At the r2SCAN+U level, F6HfHg (space group R-3) shows a volume of 16.3 Å³ per atom.
According to PBEsol, Na3Cu7S7 (space group R3m) has a volume of 16.9 Å³ per atom.